Computed values

## Ag15InSn4 (P4/mmm)
r2SCAN results
number of electrons in occupied 4d states per Ag atom: 9.8
E<sub>F</sub>-referenced center of mass of the occupied Ag 4d partial DOS: -5.04 eV
number of electrons in occupied 5s states per In atom: 1.4
E<sub>F</sub>-referenced center of mass of the occupied In 5s partial DOS: -5.94 eV
number of electrons in occupied 5p states per In atom: 2.5
E<sub>F</sub>-referenced center of mass of the occupied In 5p partial DOS: -3.34 eV

## orthorhombic Ag<sub>2</sub>MnBr<sub>6</sub> (Pnnm)
r²SCAN+U+rVV10 results
mean atoms-in-molecules (AIM) charge on Ag: 0.66 e
mean atoms-in-molecules (AIM) charge on Mn: 1.38 e
mean atoms-in-molecules (AIM) charge on Br: -0.45 e

## Li2Mg2NiPtSn2 (P-4m2)
HSE06 results
theoretical E<sub>g</sub>: 0.00 eV

## monoclinic CsK<sub>2</sub>TcBr<sub>8</sub> (P2/m)
r²SCAN+rVV10 shifted to the HSE06 gap results
RI at 589 nm (along a): 0.05
index of refraction at 589 nm for light polarized perpendicular to the ab-plane: 2.14
refractive index n along [010] at λ = 589 nm: 2.21

## orthorhombic Mg<sub>5</sub>In<sub>2</sub>Sn (Immm)
r2SCAN results
density of states at the Fermi energy: 0.36 per eV per atom

## trigonal Ca<sub>4</sub>Ag<sub>3</sub>Au<sub>2</sub> (P-3m1)
r2SCAN results
ħω_p (intraband, unscreened): 4.26 eV
minimum Drude plasma frequency over polarization directions: 3.91 eV
energy of the lowest plasmon mode: 3.79 eV
width of the transparent region above the plasmon frequency: 0.00 eV
localized surface plasmon resonance quality factor −ε<sub>1</sub>/ε<sub>2</sub> at 633 nm: 1.0
solar-weighted absorptance of an optically thick sample: 30 %

## rhombohedral LaZn<sub>9</sub>In<sub>2</sub> (R-3m)
r2SCAN results
spectral width of the indefinite-permittivity range: 0.00 eV
absorptive part ε<sub>2</sub> of the interband dielectric function averaged from 800 to 2500 nm: 90

## monoclinic Sr<sub>2</sub>SnF<sub>8</sub> (Cm)
r2SCAN results
electron effective mass at 4° from the c axis: 0.65 m0
conduction-band effective mass 4° off the bc-plane normal: 0.85 m0
conduction-band effective mass along b: 1.2 m0

## rhombohedral RbErSeS (R3m)
r²SCAN+rVV10 results
atomic volume: 27.8 A^3/atom

## orthorhombic Zr<sub>6</sub>CCl<sub>14</sub> (Cmce)
r2SCAN results
formation enthalpy: -2.08 eV per atom

## monoclinic Li<sub>10</sub>PbSi<sub>2</sub>O<sub>10</sub> (C2/m)
r2SCAN results
electron density-of-states effective mass: 1.9 m0
effective density of states at the conduction band edge at room temperature: 6.7e+19 cm^-3
energy separation between the two lowest conduction bands: 0.80 eV
hole effective mass m<sub>h</sub>*: 5.7 m0
hole DOS effective mass: 6.7 m0
VB effective density of states at room temperature: 4.3e+20 cm^-3

## rhombohedral CsGdS<sub>2</sub> (R-3m)
HSE06 results
theoretical E<sub>g</sub>: 3.04 eV